niobium trialuminide in I4/mmm, aluminum-site lanthanum, lowest-energy inequivalent site, rich limits bounded by the elemental phases or spontaneous vacancy formation, competing compounds not considered; r2SCAN (remark: not checked against measurements); solution energy (Nb-rich, La from bulk La) 2.80 eV; solution energy (Al-rich, La from bulk La) 3.45 eV
HF-mediated Ge–Si bond scission in the SiGe model cluster Ge(OH)F2-SiH3 in water, extra explicit waters: 3, etchant: 1 M, mechanism: associative; r2SCAN-D4/SMD//B3LYP-D4 (remark: this method missed its lab check; in ωB97M-V/SMD it lies below a neighboring minimum, so is no barrier from that side); Gibbs energy of the first transition state relative to the separated reactants (Ge-F forms and H transfer, 25 °C) 15.7 kJ/mol
hexagonal La2O3(0001) hydroxylated to 10.0 OH groups/nm², surface O atom (bonded to H and 2 La, and to C of the adsorbate; 0.3 Å above the adsorbate-free surface's top heavy atom) beside intact adsorbed acetic acid, θ = 0.83 nm⁻²; r2SCAN+rVV10 (remark: one of several forms of this termination; the surface is metastable, as it has a lower form; at best metastable, as a reacted form is lower; a bond of the surface opens); bond length O-H 0.96 Å; shortest bond length O-La 2.73 Å; longest bond length O-La 2.79 Å; bond length O-C (to the adsorbate) 1.54 Å
rhodium metal in Fm-3m, S_Rh at the 1/2⟨110⟩ edge dislocation, 1/2⟨110⟩(111) slip system, dislocation line along ⟨112⟩, one defect every 9.3 Å along the dislocation; PBEsol (remark: the same calculation in r2SCAN missed its lab check in other metals); binding energy to the dislocation (positive if they attract) 1.00 eV
a-La2Si2O7, one N2 molecule; transition-state theory on r2SCAN+rVV10 (remark: not checked against measurements; a learned potential made the glass; uncertain by an order of magnitude or more; a real film may be far more permeable; in some cells a lower path may be missing, or what the saddle joins is unconfirmed, or the top is approximate, as no saddle converged, or the barrier is only a lower bound for its path, or one of the path's saddles is unconfirmed, so the barrier may be too low); log10 of the permeability in mol/(m s Pa) (dilute gas, 25 °C, median over 5 cells) -56.2; log10 of the permeability in mol/(m s Pa) (dilute gas, 200 °C, median over 5 cells) -41.2; log10 of the permeability in mol/(m s Pa) (dilute gas, 400 °C, median over 5 cells) -33.6; log10 of the permeability in mol/(m s Pa) (dilute gas, 900 °C, median over 5 cells) -25.7
N* on EtCp-precovered Ir(111) (1.9 EtCp/nm²), simulation cell of 1.61 nm² in the surface plane; RPBE//rev-vdW-DF2 (remark: the same calculation in rev-vdW-DF2 missed its lab check on clean surfaces); formation energy (against NH3(g) and H2(g)) 1.14 eV
Si(100)(2×1)-F, one F atop each dimer atom, etch step F(g) → F (on its neighbour Si), with the surface's Si-Si parted (the first reaction of F• near the Ge-Si back bond of (*Si)2(*SiF)GeF; Ge in place of the reacting Si atom), lateral cell area of 1.18 nm²; HSE06-D3(BJ)//r2SCAN+rVV10 (remark: not checked against measurements); reaction energy (from the separated reactants to the product) -3.18 eV
fluorinated anatase TiO2(001), with 4.7 terminal F per nm², recoil ejection of Ti from the surface, Ti atom 1.67 Å below the topmost atom, with 5 Ti-O bonds to the surface, recoil along the outward surface normal, 1.28 nm² cell, 0 K; r2SCAN (remark: not checked against measurements; the free atom's calculated spin isn't the real one's); frozen-atom removal energy (to take neutral Ti far away with every atom frozen) 21.83 eV
formation of HCl and Ge(OH)3(OGeH3) from HOCl and Ge(OH)3(GeH3) in aqueous solution, pure water as a continuum only, non-dissociated solutes at 1 mol/L; r2SCAN-D4/SMD//B3LYP-D4 (remark: checked against only a few measurements); Gibbs energy of reaction at 25 °C -277.0 kJ/mol
AlTi2C in P63/mmc, vacancy-mediated migration of beryllium, replacing aluminum, with an aluminum-site vacancy as its partner; RPBE on r2SCAN geometries (remark: not checked against measurements); solute-vacancy binding energy (positive if they attract) 0.05 eV
the reaction Mo(CH2CHCH2)Cp(CO)2* → Mo(CH2CHCH2)(CO)2* + (Cp)* on Mo(110) precovered with 4.6 O per nm², 1.75 nm² cell; harmonic transition-state theory on optB88-vdW//rev-vdW-DF2 (remark: the same calculation in rev-vdW-DF2 missed its lab check on clean surfaces' barriers; the barrier may be too high, as the path starts above the reactants' lowest state; any barrier to entering the layer is left out; DFT didn't follow the whole path; may be too fast, as any rise to the separated fragments isn't counted); log10 of the reaction probability per collision from the gas (300 °C, if the layer doesn't block it) 0.0
amorphous 2:1:3 indium-gallium-zinc oxide, Zn atom (bonded to 4 O; 2.83 Å from the defect) at an O vacancy (charge +2; the missing O was bonded to 2 Ga and 1 Zn; nearest metals Ga at 1.4 Å, Zn at 2.2 Å, Ga at 2.5 Å, Zn at 2.7 Å and Zn at 2.8 Å); r2SCAN (remark: such values missed their lab check; a learned potential made the glass; includes a lasting rearrangement of the glass); quadrupole coupling C_Q of ⁶⁷Zn -19.8 MHz; field-gradient asymmetry η 0.82